Q: What does rev-vdW-DF2 give for ScGe₂SbTe₅ [P3m1, trigonal] (under 2 GPa) (remark: doubtful: the gap is so narrow that the bands may be inverted)?
A: The orientationally averaged effective hole mass (harmonic average) is 0.073 mₑ.

Task: estimate the DFT-PBEsol result for In₂GaP₃ [P4̄m2, tetragonal].
Answer: CBM effective mass 0.07 mₑ